Formula; Symmetry; Theory; Result
orthorhombic Ti3Zn2Sn; Cmmm; DFT (r2SCAN); "average net Bader charge per Ti atom 0.96 e; average net Bader charge per Zn atom -0.85 e; average net Bader charge per Sn atom -1.19 e"
Hg4Se3S; Pmn21; r2SCAN+rVV10; crystal density 7.91 g/cm³
triclinic C14H15ClHg2I2N2OS; P-1; r2SCAN+rVV10; "distance to the convex hull 244 meV/atom; cohesive energy (E_coh) 4.42 eV per atom; crystal density 3.22 g/cm³; formation energy with SOC -0.101 eV per atom"
trigonal NaSrNpBr6; P-31c; r2SCAN+rVV10 shifted to the HSE06 gap; "direct absorption onset at α = 1 μm⁻¹ 4.93 eV; calculated absorption threshold measured from the band-gap energy 1.17 eV; direct absorption onset at α = 10 μm⁻¹ 5.08 eV; α_direct at λ = 589 nm 0.00 per μm; theoretical maximum power conversion efficiency of a 0.5 μm thick solar cell from direct absorption 0.0 %"